DFT results

[r2SCAN+rVV10 with HSE06 band edges] 1T-ZrS2, Zr monovacancy (V_Zr), in the growth that favours it most: defect formation energy ΔHD,q (q = +4, EF = EV) = 4.46 eV, defect formation energy ΔHD,q (q = +3, EF = EV) = 3.99 eV, defect formation energy ΔHD,q (q = +2, EF = EV) = 3.66 eV, defect formation energy ΔHD,q (q = +1, EF = EV) = 3.96 eV, defect formation energy ΔHD,q (q = 0, EF = EV) = 3.47 eV, defect formation energy ΔHD,q (q = -1, EF = EV) = 4.78 eV
[r2SCAN with HSE06 band edges] scheelite LuNbO4, Lu antisite on the Nb site (Lu_Nb) (remark: further charges may be stable): unpaired-electron count n_unp at a net charge of +1 = 1, unpaired-electron count n_unp at a net charge of -1 = 1, unpaired-electron count n_unp at a net charge of -2 = 0.00
[r2SCAN with HSE06 band edges] rhombohedral Sr3InRhO6 [R-3c, no. 167], Mg atom occupying an In lattice site (Mg_In) (remark: further charges may be stable): FWHM at room temperature of the luminescence from electron capture by a centre of charge 0 = 0.53 eV
[r²SCAN] Ru0.375Ta2.625N5 [Cmcm, no. 63], statistically disordered mixed crystal: mixing energy per atom (ΔE_mix) = 62.0 meV per atom, Ω (regular solution model) = 1.512 eV per shared site, net magnetic spin moment μ_spin = 0.05 Bohr magnetons per atom, ρ = 9.53 g/cm^3, unit-cell volume increase over the Vegard value = 0.3 %
[r²SCAN] tetragonal Ba2CaWO6 [I4/m, no. 87], (110) facet, top layer a half-occupied layer of Ba, then O: mean tensile surface stress (τ11 + τ22)/2 = -0.1 N/m
[r2SCAN with HSE06 band edges] Cu2ZnSnSe3S [P1], N on S's site: charge-state transition level (−1/0) referenced to the VBM = 0.03 eV, charge-state transition level (−1/0) under the CBM = 0.87 eV
[r2SCAN with HSE06 band edges] monoclinic Ge(SO3)2 [P21/c, no. 14], Sb atom occupying a Ge lattice site (Sb_Ge), in the growth that favours it most: defect formation energy ΔHD,q (q = +1, EF = EV) = -1.10 eV, defect formation energy ΔHD,q (q = 0, EF = EV) = 2.26 eV, defect formation energy ΔHD,q (q = -1, EF = EV) = 5.13 eV
[HSE] cubic Sc2O3, N atom occupying an O lattice site neighboring a Zr atom occupying a Sc lattice site (N_O–Zr_Sc) (remark: N_O–Zr_Sc(+5) has rearranged away from the named sites; N_O–Zr_Sc(+5) may not be converged): metastable charge-state transition level (+4/+5) referenced to the VBM = 1.30 eV, metastable charge-state transition level (+4/+5) under the CBM = 4.40 eV
[r²SCAN] Mn0.75Sc0.25Pd [P4/mmm], random alloy: mean nearest-neighbour Mn–Mn distance = 2.88 Å, mean Mn–Sc NN distance = 2.97 Å, mean Mn–Pd NN distance = 2.75 Å, mean nearest-neighbour Sc–Sc distance = 3.11 Å, mean Sc–Pd NN distance = 2.76 Å
[r2SCAN+rVV10 with HSE06 band edges] monoclinic Cu2HgSnTe2Se2 [C2, no. 5], Sb atom occupying a Sn lattice site (Sb_Sn), in the growth that favours it most (remark: further charges may be stable): defect formation enthalpy with the Fermi energy at midgap = 0.54 eV
[HSE] spinel Tm2MgSe4, (110) facet, top layer a half-occupied layer of Tm, then Se, from the bulk band edges (remark: 4f levels left out): electron affinity (EA) = 3.94 eV
[r²SCAN] cubic Zn4P6N12S [I-43m, no. 217], neutral N monovacancy (V_N), N-rich: formation energy without structural relaxation = 4.27 eV, net moment change = 1 μB
[HSE] hexagonal La2O3 [P-3m1], Zr on La's site next to a vacancy of La (remark: the host may rearrange around Zr_La–v_La(+1); shallow levels aren't counted): highest stable charge state = 1 e
[HSE] KGeON [Pca21], (010) surface, ending in K over O, from the bulk band edges: electron affinity (EA) = -0.64 eV
[r²SCAN] monoclinic La2Fe2Si2C [C2/m, no. 12], (20-1) facet, top layer Si, then Fe: work function Φ = 4.44 eV
[HSE] tetragonal MgSb2O4 [P42/mbc, no. 135], O monovacancy (V_O), site 8h at 0.13 0.4 0 (remark: further charges may be stable): charge-state transition level (0/+2) referenced to the VBM = 1.97 eV, charge-state transition level (0/+2) under the CBM = 1.45 eV
[r2SCAN+rVV10 with HSE06 band edges] orthorhombic Ge2SeS [Pmc21, no. 26], S antisite on the Ge site (S_Ge), site 2b at 0.5 0.36 0.25, in the growth that favours it most (remark: further charges may be stable): defect formation enthalpy with the Fermi energy at midgap = 1.77 eV
[r2SCAN+rVV10 with HSE06 band edges] MgInAlTe4 [I-4], N on Te's site (remark: further charges may be stable): unpaired-electron count n_unp at a net charge of 0 = 1, unpaired-electron count n_unp at a net charge of -1 = 0.00
[r2SCAN+rVV10 with HSE06 band edges] 2H-WSe2, C atom occupying a Se lattice site (C_Se) (remark: further charges may be stable): unpaired-electron count n_unp at a net charge of 0 = 0.00, unpaired-electron count n_unp at a net charge of -1 = 1
[r²SCAN] rhombohedral ZrAl8C7 [R-3m, no. 166], (10-11) facet, top layer Al, then C, Al, Al, C, Al, C, Al, C, Al and C: work function Φ = 4.22 eV
[r2SCAN+rVV10] triclinic Ge4Se3S [P-1, no. 2], hole self-trapping (remark: no self-trapped carrier was found): EST = 0.00 eV
[HSE] reidite (ZrSiO4), native Si interstitial (Si_i) (remark: further charges may be stable): charge-state transition level (+2/+4) referenced to the VBM = 4.14 eV, charge-state transition level (+2/+4) under the CBM = 1.83 eV, charge-state transition level (0/+2) referenced to the VBM = 4.77 eV, charge-state transition level (0/+2) under the CBM = 1.21 eV
[r²SCAN] Ga0.733Ir0.267As [F-43m], random alloy: E_f = -0.24 eV per atom
[r2SCAN with HSE06 band edges] Ag2GaBO4 [I-4], Mg on Ga's site (remark: further charges may be stable): charge-state transition level (−1/0) referenced to the VBM = 1.31 eV, charge-state transition level (−1/0) under the CBM = 0.77 eV